First-principles data

## BiRhSe in P2_13
r2SCAN meta-GGA results
pressure coefficient of the highest-frequency mode: 3.8 cm-1/GPa
mode Grüneisen parameter γ of the highest optical phonon: 1.92
lowest mode Grüneisen parameter γi, excluding modes below 50 cm-1: 0.7
B: 112 GPa

## PtSiS in Pca2_1, free carriers (electrons)
r2SCAN with spin–orbit coupling results
Seebeck coefficient S at T = 900 K and doping concentration 1e+18 cm⁻³: -618 μV K⁻¹
Seebeck coefficient S at T = 900 K and doping concentration 1e+19 cm⁻³: -422 μV K⁻¹
Seebeck coefficient S at T = 900 K and doping concentration 1e+20 cm⁻³: -236 μV K⁻¹
Seebeck coefficient S at T = 900 K and doping concentration 1e+21 cm⁻³: -104 μV K⁻¹

## SrSnO3 in R-3
r2SCAN meta-GGA results
conduction-band Fröhlich electron–phonon coupling constant: 1.74
electron polaron stabilization energy: 108 meV
electron polaron mass: 0.52 mₑ
αh: 4.70
hole polaron binding energy: 307 meV
average LO phonon energy: 61 meV

## GeBr2F10 in P2_1/c
r2SCAN+rVV10 and r2SCAN results
frequency of the strongest IR mode: 491 cm-1
intensity of the strongest IR band: 654 km/mol
total IR intensity: 3513 km/mol
highest polar longitudinal optical phonon frequency: 731 cm-1